* Im-3m Nb(100) on I-42m Ag<sub>2</sub>ZnSnS<sub>4</sub>(001): r2SCAN+rVV10 (remark: this method failed a lab check: work of separation) work of separation per unit area 3.63 J m-2
* Fm-3m Au(100) on P4/n SrBr2(001): r2SCAN+rVV10 (remark: this method failed a lab check: work of separation) work of separation per unit area 0.537 J m-2
* AlAs/AlAsP (P fraction 0.1875) grown on AlAs<sub>0.8125</sub>P<sub>0.1875</sub>(110): HSE06 + spin-orbit coupling conduction band offset E<sub>c</sub>(AlAs<sub>0.8125</sub>P<sub>0.1875</sub>) − E<sub>c</sub>(AlAs) -0.0445 eV, valence band offset E<sub>v</sub>(AlAs) − E<sub>v</sub>(AlAs<sub>0.8125</sub>P<sub>0.1875</sub>) 0.117 eV, calculated band gap of AlAs 1.92 eV, calculated band gap of AlAs<sub>0.8125</sub>P<sub>0.1875</sub> 2.00 eV
* Pmmn Ag<sub>3</sub>Sn(100) on F-43m BAs(111)A, lattice match 2: r2SCAN+rVV10 shortest film–substrate distance 2.31 Å, interface dipole Δ -0.596 eV